First-principles data

Formula  Symmetry  System  Functional  Remark  Surface energy [J/m²]  experiment
MgSn2O3  P21/m  (010) surface, 4.0 Å film  DFT-PBEsol  doubtful: it includes the strain energy of another functional's geometry  0.35  -
InGaO3  R-3, rhombohedral  (0001)-oriented surface, 14.3 Å thick film  WC  doubtful: it includes the strain energy of another functional's geometry  1.20  -
hcp Al  -  (0001)-oriented surface, 11.7 Å thick film  DFT-PBEsol  doubtful: it includes the strain energy of another functional's geometry  0.91  Al (fcc, Fm-3m): mean surface energy 1.1 J/m²
rutile GeO2  P42/mnm, tetragonal  (001)-oriented surface, 7.2 Å thick film  PBEsol+D3(BJ)  doubtful: it includes the strain energy of another functional's geometry  2.65  -